First-principles data

1. Ge5Si3 (space group #156), neutral germanium monovacancy (VGe) (site 5 of 5), 32-atom cell, Si-rich: r2SCAN meta-GGA ΔEf 3.44 eV
2. Ga5AlN3P3 (space group #156), neutral gallium-on-aluminum antisite (GaAl), 48-atom cell, from the pure elements: DFT (PBEsol) ΔEf 1.48 eV
3. ZrSeF2 (space group P4/mmm), neutral Se interstitial, 32-atom cell, from the pure elements: MACE-MPA-0 (machine-learned potential) ΔEf 0.30 eV
4. Al2AsP (space group #156), neutral aluminum monovacancy (VAl) (next to 3 As and 1 P), 32-atom cell, from the pure elements: DFT (PBEsol) (remark: doubtful: it includes the strain energy of another functional's geometry) ΔEf 3.70 eV
5. ilmenite sodium niobium oxide, neutral sodium monovacancy (VNa), 40-atom cell, from the pure elements: DFT (PBEsol) ΔEf 5.14 eV
6. Nb2SSe3 (space group #187), neutral sulfur-on-selenium antisite (SSe) (site 1 of 3), 36-atom cell, from the pure elements: PET-MAD-S 1.6 (machine-learned potential) (remark: doubtful: it includes the strain energy of another functional's geometry) ΔEf -0.45 eV
7. ZrPtGe2 (space group #31), neutral zirconium self-interstitial (Zr(i)), 32-atom cell, from the pure elements: DFT (PBEsol) ΔEf 1.07 eV
8. CdCu3O4 (space group #156), neutral oxygen monovacancy (VO) (site 3 of 4), 32-atom cell, from the pure elements: DFT (PBE) ΔEf 0.92 eV
9. HgCdSTe (space group P-4m2), neutral Hg vacancy, 32-atom cell, from the pure elements: DFT (PBE) (remark: doubtful) ΔEf 1.61 eV
10. HfSTe (space group #156), neutral sulfur monovacancy (VS), 27-atom cell, from the pure elements: PET-OMAD-S (machine-learned potential) (remark: doubtful: it includes the strain energy of another functional's geometry) ΔEf 3.91 eV
11. NbW2CN2 (space group #187), neutral tungsten monovacancy (VW), 24-atom cell, from the pure elements: r2SCAN meta-GGA (remark: doubtful: it includes the strain energy of another functional's geometry) ΔEf 2.67 eV
12. TaNbP2 (space group #44), neutral niobium-on-tantalum antisite (NbTa), under -2% of biaxial strain in the (001) plane ({001} on the underlying tetragonal axes), 36-atom cell, from the pure elements: DFT (PBEsol) (remark: doubtful: it includes the strain energy of another functional's geometry) ΔEf -0.15 eV